DFT results

gas-phase reaction TaCl4(NMe2) → TaCl4 + NMe2 by r2SCAN-D4//PBE0-D3(BJ) (remark: not checked against measurements) -> bond dissociation enthalpy at 298 K 294.1 kJ/mol
amorphous Si3N4 surface with 4.3 NH2 nm⁻² and 4.3 NH nm⁻², MoCl5 adsorbed on a full inhibitor layer of acetylacetone (enol) (bound by Hacac + NH2* → C5H7O2* + NH3; 3.4 per nm²), 1.16 nm² cell by r2SCAN+rVV10 (remark: not checked against measurements; one patch of a glass that a learned potential made; the slab has a lower form) -> molecular adsorption energy (negative if bound) -1.50 eV
gaseous PH2Cl by PBE0-D3(BJ) -> P-H distance (centre to ligand) 1.421 Å, P-Cl distance (centre to ligand) 2.064 Å, intrinsic atomic orbital charge on the central P 0.27 e, Bader charge on the central P 1.59 e
diamond-cubic germanium (Fd-3m), interstitial Zn atom (Zn_i) by r2SCAN with HSE06 band edges (remark: an unsure finite-size correction; a lower state may be missing; such peaks were too low in GaN; this method missed its lab check on levels) -> emission peak if radiative (electron capture at charge +1) 0.33 eV
InGaZnO4 in a low-density amorphous state at 4.75 g/cm³, O atom (bonded to 2 In and 1 Ga; 3.24 Å from the defect) at interstitial H (charge -1; as a hydroxyl; nearest metals Zn at 2.6 Å, In at 2.7 Å, Ga at 2.7 Å, Zn at 2.8 Å and Ga at 2.9 Å) by LAK on r2SCAN geometries (remark: such values missed their lab check; a learned potential made the glass; metals trap two of the electrons, and in HSE06 such forms are almost never as stable as charge +1; includes a lasting rearrangement of the glass) -> quadrupole coupling C_Q of ¹⁷O 4.26 MHz
atomic F adsorbed on bare InP(110), coverage 0.68 per nm² by rev-vdW-DF2//r2SCAN+rVV10 (remark: the same calculation in r2SCAN+rVV10 missed its lab check) -> adsorption energy (negative if bound) -3.50 eV, adsorption energy (against half a free F2 molecule) -2.32 eV
CoO(tmeda) adsorbed on Co(0001), tmeda: tetramethylethylenediamine by r2SCAN+rVV10//rev-vdW-DF2 (remark: the same calculation in rev-vdW-DF2 missed its lab check) -> formation energy (against Co(s), CH4(g), NH3(g), H2O(g) and H2(g)) 4.22 eV
gas-phase dissociative ionization e⁻ + Ru(allyl)I(CO)3 → RuI(CO)3⁺ + allyl + 2 e⁻ by B2GP-PLYP-D3(BJ)//ωB97X-D3(BJ) (remark: not checked against measurements) -> thermochemical threshold energy at 0 K 10.66 eV
OH-terminated α-quartz SiO2(0001) (geminal silanols, 9.7 OH/nm²), etch step (*O)Si(OH)3 + H2O(g) + H2O(g) → *OH + H2O(g) + Si(OH)4(g) (H2O breaking the last Si-O back bond, with a second H2O as the proton's relay; once the site has reacted with 1 H2O), 1.44 nm² cell by HSE06-D3(BJ)//r2SCAN+rVV10 (remark: not checked against measurements) -> co-adsorption energy of both molecules before reaction (negative if bound) -1.15 eV, reaction energy (from the separated reactants to the separated products) 1.22 eV, reaction energy (from the separated reactants to the separated products, at the best site found) 0.85 eV, reaction energy (from the separated reactants to the adsorbed products, before desorption) -0.94 eV
amorphous In-Ga-Zn oxide (In:Ga:Zn = 1:3:2), Ga atom (bonded to 4 O; 3.30 Å from the defect) at an O vacancy holding one H (charge -1; as H on metal; the missing O was bonded to 3 Ga; nearest metals Ga at 1.4 Å, In at 2.1 Å, Zn at 2.4 Å, Ga at 3.3 Å and Ga at 3.4 Å) by r2SCAN (remark: such values missed their lab check; a learned potential made the glass; metals trap two of the electrons, and in HSE06 such forms are almost never as stable as charge +1) -> quadrupole coupling C_Q of ⁷¹Ga -13.6 MHz, field-gradient asymmetry η 0.20
gaseous C(OH)2, name: dihydroxocarbon by binary-encounter-Bethe (BEB) theory on Hartree-Fock orbitals with an ωB97M-V threshold (remark: not checked against measurements) -> peak total electron-impact ionization cross section 5.18 Å², electron energy at the peak of the ionization cross section 93 eV
polar orthorhombic (Pca21) HfO2 with La on 6.25% of the cation sites and Nb on 6.25% of the cation sites, stress-free, one quasi-random Hf28La2Nb2O64 cell by PBEsol (remark: not checked against measurements) -> theoretical band gap (counting any defect levels) 3.08 eV
CH3CH2CH2CH(ads) on Ni(111) by rev-vdW-DF2 -> net Bader charge on the adsorbate -0.31 e, work function change on adsorption (one adsorbate per 0.85 nm²) -0.68 eV, highest harmonic wavenumber of the adsorbate 3005 cm-1
AlN(0001) with 0.75 ML NH2 and 0.25 ML NH3 together capping every top Al atom, surface Al atom (bonded to 3 N, and to Cl of the adsorbate; 2.0 Å below the adsorbate-free surface's top heavy atom) beside reacted SiCl4 (split into Cl3H2NSi (with NH2 from the slab, with no bond to the surface) and Cl (on Al)), coverage 1.00 per nm² by HSE06 ΔSCF on r2SCAN+rVV10 geometries (remark: its lab check passed, but had no case like this; the slab has an unscreened polarization field; the slab's own field lowers the top's lines by roughly 0.55 eV against the substrate's; its calibration, in a metal, may not carry over; other products may be lower) -> core-level Al 2p3/2 binding energy (from the vacuum level of the adsorbate-free surface, calibrated to one measured line) 77.48 eV
orthorhombic titanium disilicide (Fddd), F substituting for Si (FSi), with a the shortest axis and c the longest by PBEsol (remark: not checked against measurements) -> formation energy relative to that of F's most stable site (extreme Ti-rich limit, where a native defect costs no energy) 0.00 eV, formation energy relative to that of F's most stable site (extreme Si-rich limit, where a native defect costs no energy) 1.80 eV, formation energy relative to that of F's most stable site (chemical potentials midway between their two extremes) 0.00 eV
cubic cobalt monosilicide (P213), C interstitial migration by r2SCAN (remark: not checked against measurements) -> migration barrier for diffusion in three dimensions (without zero-point energy) 0.63 eV, migration barrier for diffusion in three dimensions (with zero-point energy) 0.60 eV
Ta on Mo's site in free-standing monolayer 2H-MoTe2 by HSE06 (remark: a lower bound, as the guest's own compounds aren't counted; not checked against measurements) -> formation energy when neutral (Mo-rich, with Ta from bcc Ta) -0.24 eV, formation energy when neutral (Te-rich, with Ta from bcc Ta) -1.24 eV
cubic boron arsenide (F-43m), in shear on (111) along [11-2], other stresses relaxed by r2SCAN -> volume change (at 42% shear strain) -1.8 %, volume change (at 45.5% shear strain) -1.9 %, volume change (at 49% shear strain) -2.1 %
GaN, layered hexagonal, buckling suppressed by constraint, cation-site dopants Ca (16.7%) and Zr (16.7%), stress-free, one quasi-random Ga32Ca8Zr8N48 cell by PBEsol (remark: not checked against measurements) -> lattice constant a 3.504 Å, lattice constant c 4.672 Å
SnF4 (bulk) (I4/mmm), etch reaction SnF4(s) + HCOOH(g) → SnF3(HCOO)(g) + HF(g) by rev-vdW-DF2//r2SCAN+rVV10 (remark: only r2SCAN+rVV10 has a lab check's verdict) -> overall reaction energy per atom removed 1.29 eV
amorphous In-Ga-Zn-O (In:Ga:Zn = 4:1:1), O atom (neighbours Ga at 1.90 Å (which has 5 O), In at 2.01 Å (5 O), In at 2.07 Å (6 O)), defect-free, quenched sample 3, 1 eV broadening, energy scale calibrated to ZnO's measured peak by LAK with a full core hole on r2SCAN geometries (remark: such values missed their lab check; a learned potential made the glass) -> onset of the O K-edge absorption (where the cross-section reaches 0.25 Mb) 531.69 eV, centroid of the O K-edge absorption (over 528 to 548 eV) 538.48 eV, peak energy of the O K-edge absorption (1st of 2 peaks) 534.0 eV, peak energy of the O K-edge absorption (2nd of 2 peaks) 537.3 eV
gaseous As(SH)3, name: tris(sulfanyl)arsine by ωB97X-D3(BJ) -> zero-point energy 0.805 eV, lowest harmonic wavenumber 116 cm-1, highest harmonic wavenumber 2740 cm-1
clean (0001) surface of ruthenium, O atom (bonded to 3 Ru of the surface) of the adsorbed product of the step OMe* → O* + CH3* (earlier: OMe is adsorbed alone), coverage 0.99 per nm² by PBEsol ΔSCF on r2SCAN+rVV10 geometries (remark: not checked against measurements; the product may have lower forms) -> core-level O 1s binding-energy shift (relative to O bonded to H and C in gaseous MeOH, after adding the adsorbate-free surface's work function) -3.34 eV
near-interface oxygen vacancy in a-Al2O3/a-In3GaZn2O8, 4.2 Å into the amorphous Al2O3 from interface 1, at a site bonded to 3 Al by HSE06 (remark: one site in one model; one charge is only metastable; not converged with the cell's size; a lower structure may be missing; this method missed its lab check) -> transition level above valence band of amorphous Al2O3 (+2/0) 3.87 eV, transition level below conduction band of amorphous Al2O3 (+2/0) 1.57 eV